## charge-compensated La/Gd co-doped polar orthorhombic ZrO2 (Pca2_1) with La on 6.25% and Gd on 6.25% of cation sites and vacancies on 3.12% of O sites, zero external stress, one Zr28La2Gd2O62 SQS supercell, one domain, index 1 for the long axis and 3 for the polar axis, pointing along P relative to fluorite
r2SCAN results
remark: not checked against measurements; the polar phase is strongly distorted
elastic constant C44: 58 GPa
elastic constant C55: 54 GPa
elastic constant C66: 74 GPa

## Dy-doped polar orthorhombic HfO2 (Pca2₁) with Dy on 6.25% of cation sites and charge-compensating vacancies on 1.56% of O sites, zero external stress, one Hf30Dy2O63 SQS supercell, one domain, index 1 for the long axis and 3 for the polar axis, pointing along P relative to fluorite
LDA results
remark: not checked against measurements
elastic constant C44: 90 GPa
elastic constant C55: 89 GPa
elastic constant C66: 127 GPa

## Cr-doped polar orthorhombic Hf0.5Zr0.5O2 (Pca2₁) with Cr on 12.5% of cation sites and charge-compensating vacancies on 3.12% of O sites, zero external stress, one Hf14Zr14Cr4O62 SQS supercell, one domain, index 1 for the long axis and 3 for the polar axis, pointing along P relative to fluorite
r²SCAN+rVV10 results
remark: not checked against measurements
elastic constant C44: 85 GPa
elastic constant C55: 70 GPa
elastic constant C66: 115 GPa

## Y-doped polar orthorhombic HfO2 (Pca2₁) with Y on 6.25% of cation sites and charge-compensating vacancies on 1.56% of O sites, (111)-oriented film, ε = -2% (biaxial), one Hf30Y2O63 special quasirandom structure, monodomain, x1 along the long cell axis, x3 along P referenced to fluorite
r2SCAN results
remark: not checked against measurements
elastic constant C44: 92 GPa
elastic constant C55: 89 GPa
elastic constant C66: 129 GPa